DFT results

Formula & Symmetry & Functional & Result \\
\hline
TiRhIn & P4/mmm, #123 & DFT (r2SCAN) & unscreened intraband plasma energy 2.04 eV; smallest principal value of unscreened ħω_p 1.82 eV; first (lowest) plasmon energy 13.14 eV; α_s (opaque sample) 46 %; luminous transmittance T_lum for a 10 nm thin film 23 %; width of the hyperbolic region 0.00 eV \\
In2Ga2Sn & C2/m, #12 & DFT (r2SCAN) & unscreened intraband plasma energy 5.22 eV; smallest principal value of unscreened ħω_p 4.48 eV; first (lowest) plasmon energy 12.43 eV; −ε_1/ε_2 at 633 nm 0.97; α_s (opaque sample) 19 %; luminous transmittance T_lum for a 10 nm thin film 10 % \\
La5PtAg2 & Pbam, #55 & DFT (r2SCAN) & unscreened intraband plasma energy 2.14 eV; smallest principal value of unscreened ħω_p 1.59 eV; first (lowest) plasmon energy 11.11 eV; −ε_1/ε_2 at 633 nm 0.54; α_s (opaque sample) 38 %; luminous transmittance T_lum for a 10 nm thin film 31 % \\
Zr2Ru3Ga2 & C2/m, #12 & DFT (r2SCAN) & unscreened intraband plasma energy 3.15 eV; smallest principal value of unscreened ħω_p 2.43 eV; first (lowest) plasmon energy 14.44 eV; α_s (opaque sample) 48 %; luminous transmittance T_lum for a 10 nm thin film 20 %; width of the hyperbolic region 0.00 eV \\
Ta2Rh5Ga & Pbam & DFT (r2SCAN) & unscreened intraband plasma energy 1.71 eV; smallest principal value of unscreened ħω_p 1.47 eV; first (lowest) plasmon energy 14.39 eV; α_s (opaque sample) 44 %; luminous transmittance T_lum for a 10 nm thin film 13 %; width of the hyperbolic region 0.00 eV \\
MnZn3 & P63/mmc, #194 & DFT (r2SCAN) & unscreened intraband plasma energy 7.11 eV; smallest principal value of unscreened ħω_p 6.97 eV; first (lowest) plasmon energy 13.88 eV; −ε_1/ε_2 at 633 nm 0.42; α_s (opaque sample) 33 %; luminous transmittance T_lum for a 10 nm thin film 31 % \\
Chevrel-phase NaMo6Se8 & - & DFT (r2SCAN) & unscreened intraband plasma energy 1.37 eV; smallest principal value of unscreened ħω_p 1.10 eV; first (lowest) plasmon energy 21.29 eV; α_s (opaque sample) 64 %; luminous transmittance T_lum for a 10 nm thin film 35 %; width of the hyperbolic region 0.00 eV \\
Ti2Pd2Cu2InGa & P-4m2, #115 & DFT (r2SCAN) & unscreened intraband plasma energy 3.14 eV; smallest principal value of unscreened ħω_p 2.91 eV; first (lowest) plasmon energy 13.82 eV; α_s (opaque sample) 49 %; luminous transmittance T_lum for a 10 nm thin film 34 %; width of the hyperbolic region 0.00 eV \\